Simulation summary

* 3R-MoSe2 (space group R3m), -2.4% uniaxial strain along [0001]: rev-vdW-DF2 average volume per atom 20.1 Å³ per atom
* BaIrO6Si (space group P312), +2% strain along [11-20], no Poisson relaxation: vdW-DF-C09 electronic density of states near the Fermi level (within about 0.2 eV) 0.661 states/eV per atom, degree of spin polarisation around E_F 27.41 %, largest local magnetic moment (spin contribution) 0.602 Bohr magnetons